{"formula": "B2 CoAl", "xc": "GGA-PBEsol", "B0 [GPa]": 194, "observed": "bulk modulus 162 GPa (CsCl type)"}
{"formula": "Ga4P3As", "sg": "Cm", "xc": "GFN1-xTB (tight binding)", "B0 [GPa]": 66}
{"formula": "YScAl2O6", "sg": "P-3m1", "xc": "GGA-PBE", "B0 [GPa]": 182}
{"formula": "ZnIr", "sg": "Pm-3m", "xc": "GGA-PBEsol", "B0 [GPa]": 238}
{"formula": "L12 YAl3", "sg": "Pm-3m", "xc": "SevenNet-0 (machine-learned potential)", "B0 [GPa]": 77}
{"formula": "BaSrZr2O6", "sg": "Amm2", "xc": "rigid-ion Morse (force field)", "remark": "doubtful", "B0 [GPa]": 181}
{"formula": "Au2CuSn3", "sg": "P63/mcm", "xc": "GGA-PBE", "B0 [GPa]": 74}
{"formula": "Hg2SeS", "sg": "P-4m2", "xc": "GGA-PBEsol", "B0 [GPa]": 56}